Calculated properties

crystal; symmetry; theory; result
Al1 In1 Se2; P-1, No. 2; HSE06 hybrid DFT; "calculated minimum direct band gap 1.58 eV; calculated Eg^SOC 1.03 eV"
Mg1 Mn1 Pt2; I4/mmm, No. 139; r2SCAN meta-GGA; "imaginary dielectric function ε2 (interband only) at 0.5 eV 29; imaginary dielectric function ε2 (interband only) at 0.75 eV 51; imaginary dielectric function ε2 (interband only) at 1 eV 63; imaginary dielectric function ε2 (interband only) at 1.25 eV 39; imaginary dielectric function ε2 (interband only) at 1.5 eV 34; imaginary dielectric function ε2 (interband only) at 2 eV 23"